Within a mean-field microkinetic model on rev-vdW-DF2 (worse than guessing on published processes), thermal ALD of Ru on Ru(0001) using Ru(acac)3 and NH3 (doses: 10 Pa for 2 s then 100 Pa for 10 s, with 5 s purges, acac: acetylacetonate) (remark: this model missed its lab check; the model has no sink for the precursor's carbon, so any that stays limits growth; no growth of Ru, with solid C favoured; that may be false, as this functional puts deposition too far uphill; not yet steady) is found to have a net Ru loading per cycle at T = 100 °C of 0.00 atoms/nm².